First-principles data

According to r²SCAN+SOC, an Y_{Hf} center in HfZrTiTe6 (space group P3m1, no. 156) (on 1 of 4 sublattice sites) has a density of states within about 0.4 eV of the Fermi energy of 0.322 states/eV per atom.
At the r²SCAN+rVV10 level, Bi substituting for Pb (7-fold site) in Pb3Zr2TiO9 (space group Cm) (1 in 9) (remark: doubtful: the moment doesn't fit the electron count, so bands are partly filled on this k-mesh) shows a cell spin magnetic moment of 0.864 μ_B and a maximum atom-resolved spin moment of 0.280 μ_B.
At the DFT-r2SCAN level, a neutral Vac_{O} center (next to 1 Al, 1 Mn and 1 W) in Al2MnWO8 (space group Cmmm, no. 65) (48 atoms/cell) shows an avg. 1NN radial relaxation around the defect (+ outward, − inward) of 0.216 Å and a maximum host-atom displacement of 0.340 Å.
According to EV93, a neutral Al_{Ga} center in GaAl3P4 (space group Pmm2, no. 25) (biaxial ε∥ = -0.75% in (100) ({110} in cubic indices), 32 atoms/cell) has an onset energy of strong light absorption (abs. coeff. 10/μm) of 3.580 eV, a R at 589 nm of 26.08 %, a n at 589 nm of 3.088, a k (589 nm) of 0.001, a n at 193 nm of 1.283 and a k (193 nm) of 3.214.
According to DFT-PBEsol, a neutral Cu_{i} center in K2CuPbN6O12 (space group Fmmm, no. 69) (44 atoms/cell) has a spin polarization ratio near the Fermi energy of -16.89 %.
At the MS0 level, the (110) surface of PtNiAl2 (space group Fm-3m) (10.5 Å film) shows a density of states within about 0.2 eV of the Fermi energy of 0.455 states/eV per atom.
According to DFT-r2SCAN, a neutral Vac_{C} center in Mo5Ge3C (space group P63/mcm, no. 193) (36 atoms/cell) has a density of states within about 0.4 eV of the Fermi energy of 0.776 states/eV per atom.
According to DFT-HSE06, a neutral B_{i} center in Al3B2P5 (space group R3m, no. 160) (30 atoms/cell) has a calculated gap between the highest occupied and lowest unoccupied levels of 0.000 eV.
At the PET-OMat-S (machine-learned potential) level, Ti2TaSi6 (space group C222, no. 21) (remark: without LO-TO splitting) shows a top zone-centre optical mode of 387 cm-1.
According to DFT-r2SCAN, IrPTe (space group P213, no. 198) has a mh* (harmonic average over directions) of 0.349 m_0.
At the HISS+SOC level, the (11-20) CsZnAs surface (space group P-6m2, no. 187) (10.6 Å thick) shows a calculated lowest direct bandgap of 1.918 eV.
At the DFT-HSE06 level, Ru2Al11Pb (space group P1, no. 1) (well-separated dopants) (remark: doubtful: it includes the strain energy of another functional's geometry) shows a defect–defect interaction energy (negative if attractive) of -0.204 eV.
According to optB88-vdW, Hf2PdGe2 (space group P4/mbm) (remark: doubtful: it includes the strain energy of another functional's geometry) has a formation enthalpy of -0.6 eV atom⁻¹.
According to r²SCAN+D3(BJ)-ATM, Y2Pd2Ga (space group P4/mbm) (remark: doubtful: it includes the strain energy of another functional's geometry) has a formation enthalpy of -0.9 eV atom⁻¹.
At the DFT-r2SCAN level, Zr2N2O (space group C2/m, no. 12) shows a formation enthalpy of -2.3 eV atom⁻¹.
According to DFT-PBEsol, the (110) BaCrO4 surface (space group I41/amd, no. 141) (11.1 Å thick) has a valence band maximum below the vacuum level of 6.8 eV.
At the MACE-MPA-0 (machine-learned potential) level, Pt substituting for Ir (site 1 of 3) in MgSc6Ir5 (space group C2/m) (1 in 10) shows a substitution energy E_sub of -0.4 eV.
According to DFT-r2SCAN, YPd6Zn5 (space group Cmmm) has a lattice parameter a of 4.096 Å, a unit-cell parameter b of 12.43 Å, a lattice parameter c of 7.119 Å, a mass density of 9.660 g cm⁻³, an average distance from each atom to its closest neighbor of 2.647 Å and a minimum atomic pair distance r_min of 2.611 Å.
According to DFT (LDA), a neutral Cu_{i} center in LaAuO3 (space group P21/m, no. 11) (30 atoms/cell) has a calculated gap between the highest occupied and lowest unoccupied levels of 0.113 eV.
According to DFT-r2SCAN, the (100) SnGeTe2 surface (space group Fdd2, no. 43) (10.8 Å thick) has a surface energy per unit area of 0.4 J m-2.
At the GAM level, Mg4ScZn5 (space group P4/mmm) (remark: doubtful: it includes the strain energy of another functional's geometry) shows a formation enthalpy of 0.0 eV atom⁻¹.
At the r²SCAN+SOC level, a neutral Vac_{Al} center (site 3 of 3) in Ba2MgGa3Al4 (space group P-4m2, no. 115) (30 atoms/cell) shows a density of states within about 0.4 eV of the Fermi energy of 0.333 states/eV per atom.
At the DFT-r2SCAN level, Cu substituting for B in w-boron nitride (1 in 24) shows a substitution energy E_sub of 8.2 eV.
According to DFT-r2SCAN, Ti3VFe4 (space group P4/mmm, no. 123) (remark: doubtful: it includes the strain energy of another functional's geometry) has a formation enthalpy of -0.2 eV atom⁻¹.
At the Stillinger-Weber (force field) level, HgZn4STe4 (space group Imm2, no. 44) shows a Hill shear modulus of 21.18 GPa, an E_VRH of 56.60 GPa, a Poisson's ratio (Hill) of 0.336, a longitudinal wave speed cL in a polycrystal of 3.765 km/s, a transverse elastic wave velocity in the polycrystal of 1.870 km/s and a θD^el of 206.9 K.
At the r²SCAN+rVV10 level, a two-dimensional (2D) nanosheet of CoI3 (space group C2/m, no. 12) (2L) shows a calculated lowest direct bandgap of 1.085 eV.
According to DFT-HSE06, YScIrZn (space group F-43m, no. 216) has a density of states within about 0.2 eV of the Fermi energy of 0.467 states/eV per atom and an average vF of 6.552 10⁵ m/s.
At the DFT-HSE06 level, the (10-10) Eu2PBr surface (space group R-3m, no. 166) (7.3 Å thick) shows a calculated electronic band gap of 0.0 eV.
At the GAM level, a Hg_{Zn} center (site 2 of 3) in CaMg2Zn9 (space group C2/m, no. 12) (on 1 of 27 sublattice sites) (remark: doubtful: it includes the strain energy of another functional's geometry) shows a substitution energy E_sub of 0.7 eV.
At the r²SCAN+SOC level, the (101) Zr4GaSi surface (space group P4/mcc, no. 124) (4.1 Å thick) shows an electron work function of 3.6 eV.
At the r²SCAN+rVV10 level, a two-dimensional (2D) nanosheet of AlIn2Se3 (space group P1, no. 1) (2L) shows an electron affinity of 4.0 eV.
According to DFT-r2SCAN, a neutral F_{i} center in CsGeO6I (space group P312, no. 149) (27 atoms/cell) has a calculated width of the largest electronic gap close to EF of 3.071 eV and a calculated gap between the highest occupied and lowest unoccupied levels of 0.032 eV.